Simulation summary

Crystal & Space group & System & Method & Result \\
\hline
tetragonal Pb2CGe & P-4m2, no. 115 & - & PBE+D3(BJ) & bulk modulus B0 50 GPa \\
cubic LiZnP & F-43m, no. 216 & +0.5% axial strain in the [001] direction & GW (G0W0@PBE) & theoretical minimum direct band gap 2.450 eV \\
orthorhombic ordered Hf0.25Ti0.75Si2 & C222, no. 21 & +2% isotropic strain within the (001) plane & PBEsol & DOS within ~0.4 eV of EF 0.362 states/eV per atom; mean in-plane normal stress in the tension-positive convention 6.911 GPa \\
monoclinic Ti2WNiSi4 & Pm, no. 6 & -2.4% isotropic strain within the (001) plane & PBEsol & DOS within ~0.2 eV of EF 0.406 states/eV per atom; strain energy Es 13.87 meV/atom; mean in-plane normal stress in the tension-positive convention -7.004 GPa \\